First-principles data

We ran rev-vdW-DF2//r2SCAN+rVV10 on the reaction GaMe3 → C3H8Ga* + H* (by C-H scission; GaMe3 = trimethylgallium) at a full inhibitor layer of butanethiol (bound by BuSH → C4H9S* + ½ H2; 5.9 per nm²) on clean (110) surface of molybdenum (1.54 nm² cell) (remark: not checked against measurements) and found that its reaction energy (from the separated reactants to the adsorbed products) is 1.28 eV.
We ran RPBE//rev-vdW-DF2 on the splitting of surface-bound BOC(CH3)(CHC(CH3)(O)) into surface-bound acac and one B adatom on the (10-11) face of Ru (acac: acetylacetonate) (remark: not checked against measurements) and found that its reaction energy (each species adsorbed separately) is -0.02 eV.